Calculated properties

At the r²SCAN+U level, CaV<sub>4</sub>O<sub>8</sub> (C2/m) shows an average volume of calcium atoms by Bader partitioning of 13.2 Å³, an average volume of vanadium atoms by Bader partitioning of 7.5 Å³ and an average volume of oxygen atoms by Bader partitioning of 15.1 Å³.
According to r²SCAN shifted to the HSE06 gap, Li<sub>3</sub>TaO<sub>4</sub> (Pmn2<sub>1</sub>) has a refractive index along the a axis at 589 nm of 1.79, a refractive index n<sub>b</sub> at 589 nm of 1.80 and a refractive index along the c axis at 589 nm of 1.80.
At the r2SCAN meta-GGA level, LaCuGe<sub>2</sub> (Cmcm) shows a spectral reflectance R(λ) at 450 nm of 49 %, a spectral reflectance R(λ) at 550 nm of 55 %, a spectral reflectance R(λ) at 633 nm of 56 % and a spectral reflectance R(λ) at 650 nm of 56 %.
According to HSE06 hybrid DFT, GdCd4O(BO3)3 (Cm) has a calculated energy band gap of 3.71 eV.
At the HSE06 hybrid DFT level, C<sub>16</sub>H<sub>14</sub> (C2/c) shows a calculated energy band gap of 6.17 eV.
According to r²SCAN+rVV10, antimony-121 Mössbauer spectra of Ba<sub>2</sub>MgIn<sub>2</sub>Sb<sub>4</sub> (C2/m) has an average isomer shift relative to InSb of -0.27 mm/s.
According to HSE06 hybrid DFT, FrAuPuSe<sub>3</sub> (Cmcm) has a calculated smallest direct band-gap energy E<sub>g</sub>,dir of 0.90 eV.
At the r2SCAN meta-GGA level, Eu<sub>7</sub>H<sub>12</sub>Cl<sub>2</sub> (P-6) shows an electron density-of-states effective mass of 3.1 m₀, an effective density of states for electrons at T = 300 K of 1.4e+20 cm⁻³, an energy separation to the next conduction band of the same spin of 0.03 eV, an energy separation to the opposite-spin conduction band minimum of 0.65 eV, a hole density-of-states effective mass of 49 m₀ and a valence-band effective DOS at 300 K of 8.7e+21 cm⁻³.